DFT results

Task: estimate the DFT (r2SCAN) result for O impurity at an interstitial site in the Σ75 asymmetric GB of fcc Ir, θ = 52.2°, (3 -4 0)/(2 -11 10) (position 2 in the MLIP stability order of 132 sites (most stable = 1), coverage of 0.9 solute atoms per nm²).
Answer: minimum O-Ir distance 1.94 Å, Bader charge of the O solute -0.89 e and Voronoi cell volume of the O solute 13.2 Å3

Q: What does DD-PBE0 give for substitutional N at the O site in amorphous InGaZnO4 quenched at 270 K/ps (site mean) (remark: a learned potential made the glass; not checked against measurements, and a related check on crystals missed; a single hole may be bound too weakly)?
A: The effective electron correlation energy (U) is -0.10 eV.